We ran r2SCAN+rVV10 on the reaction Ru(chd)(CO)3 → C9H7O3Ru* + H* (by C-H scission; Ru(chd)(CO)3 = tricarbonyl(1,3-cyclohexadiene)ruthenium) at a full inhibitor layer of butanal (bound by butanal → C4H7O* + ½ H2; 3.8 per nm²) on bare Ru(0001) (1.57 nm² cell) (remark: not checked against measurements; the inhibitors move aside, over an unknown barrier) and found that its energy of the transition state with respect to the separated reactants is 0.55 eV, its energy barrier with respect to the adsorbed state is 1.30 eV and its inhibitor-induced shift in transition-state energy (inhibited minus uninhibited surface, each at its best site) is 3.53 eV.
We ran r2SCAN on r2SCAN+rVV10 geometries on a surface Hf atom (bonded to 7 O; 1.6 Å below the adsorbate-free surface's top heavy atom) beside intact adsorbed acetone on hydroxylated monoclinic HfO2 (-111) facet with 2.3 terminal OH and 2.3 μ-OH groups per nm² (0.76 nm⁻² coverage) (remark: a bond of the surface opens) and found that its Hf Bader charge (ground state) is 2.68 e and its net Bader charge of the core-ionized hafnium atom, core-hole charge included is 2.83 e.
We ran r2SCAN+rVV10 on the reaction [C5H9O2]* + HfCl4 → Cl* + [C5H9O2]HfCl3 at a full inhibitor layer of pivalic acid (bound by tBuCOOH + NH2* → C5H9O2* + NH3; 3.4 per nm²), less one molecule per cell, on amorphous Si3N4 with 4.3 NH2 and 4.3 NH per nm² (1.16 nm² cell) (remark: not checked against measurements; its edge-sharing tetrahedra may be unusually reactive; one patch of a glass that a learned potential made; the slab has a lower form) and found that its energy of the adsorbed products relative to the separated reactants is -0.64 eV and its overall reaction energy, separated reactants to separated products is 0.09 eV.
When H3O⁺-mediated Ge–O bond hydrolysis in GeCl(OH)2–OGeH3 (GeO2 cluster model) in aqueous solution (associative pathway, 3 additional explicit waters, etchant concentration 1 mol/L) is calculated with ωB97M-V/C-PCM//B3LYP-D4 (remark: this method missed its lab check; the change with temperature is unreliable), the log10 of the Eyring rate constant per bond (s⁻¹) at 80 °C and 1 M etchant is 2.3 and the log10 of the Eyring rate constant per bond (s⁻¹) at 160 °C and 1 M etchant is 2.3.
When a surface O atom (bonded to Si, and to Si of the adsorbate; 0.4 Å below the adsorbate-free surface's top heavy atom) beside the adsorbed product of the step O-SiHCl2* + H2O → O-SiHCl(OH)* + HCl (earlier: SiHCl3 binds at O-H and loses Cl as HCl) on am-SiO2 with a surface OH concentration of 4.1 per nm² (0.69 nm⁻² coverage) is calculated with HSE06 ΔSCF on r2SCAN+rVV10 geometries (remark: its lab check passed, but had no case like this; one small patch, and a learned potential made the glass; the surface is metastable, as it has a lower form; the product may have lower forms), the O 1s XPS binding energy referred to the vacuum level of the surface before adsorption and calibrated to a single measured peak is 538.27 eV and the binding energy offset of the oxygen 1s photoemission peak from the substrate's own peak is 0.10 eV.
When a C atom (in C5MoO5; bonded to O and Mo, and to 3 Mo of the surface; one of 3 alike) of the adsorbed product of the step Mo(CO)6 → Mo(CO)5* + CO* on pristine molybdenum (110) substrate (0.89 nm⁻² coverage) is calculated with r2SCAN on r2SCAN+rVV10 geometries (remark: the product may have lower forms), the C Bader charge (ground state) is 0.01 e, the net Bader charge of the core-ionized carbon atom, core-hole charge included is -0.59 e, the screening electrons gained by the adsorbate with the core hole (Bader count, which overstates charge transfer) is 1.07 and the initial-state C 1s CLS range over like atoms (max − min) is 0.26 eV.
We ran rev-vdW-DF2 on a 2-atom gold cluster supported on monolayer HfS2 in the 1T phase (adsorption only, no surface reaction) (remark: the same calculation in r2SCAN+rVV10 missed its lab check) and found that its energy of the heaped or upright form less the flat-lying form is -0.22 eV.
We ran CCSD(T)//ωB97X-D3(BJ) on dissociative ionization of gaseous BN by electron impact to form N⁺ + B + 2 e⁻ (parent molecule: boron mononitride) (remark: not checked against measurements) and found that its thermochemical threshold E_th(0 K) is 18.83 eV.
We ran CCSD(T)//ωB97X-D3(BJ) on gaseous SiF4 (name: silicon tetrafluoride) (remark: the ion is at best metastable) and found that its AEA is -0.51 eV.
We ran ωB97M-V//r2SCAN+rVV10 on the reaction TiCl* + 3 F* → Ti vacancy + TiF3Cl(g) at a top Ti atom (originally bonded to 4 O and 2 F) on fluorinated anatase TiO2(101), with 10.3 F per nm² (1.16 nm² cell) (remark: not checked against measurements) and found that its etch product desorption energy is 3.58 eV.
We ran DLPNO-CCSD(T)/CBS//B3LYP-D4 plus ωB97M-V/SMD solvation on the aqueous cleavage of the Si-Ge bond of SiH2(GeH3)-GeH3 (a cluster model of SiGe) by HF2⁻ (3 further explicit waters, etchant at 1 mol/L, an alternative to the lowest path found, associative path) (remark: this method missed its lab check; rough, as a constrained structure stands in for a saddle; ωB97M-V's barriers for Ge and SiGe are far above those from measured etch rates) and found that its activation free energy at 25 °C (largest rise from the reactants or any earlier minimum) is 95.8 kJ/mol.
When an O atom (bonded to 3 In; 2.97 Å from the defect) at an O vacancy (charge +2; the missing O was bonded to 4 In; nearest metals In at 2.2 Å, In at 2.4 Å, In at 2.4 Å, In at 2.7 Å and In at 4.0 Å) in am-In2O3 is calculated with HSE06 on r2SCAN geometries (remark: such values missed their lab check; a learned potential made the glass), the electric quadrupole coupling constant C_Q of the O-17 nucleus is 6.29 MHz.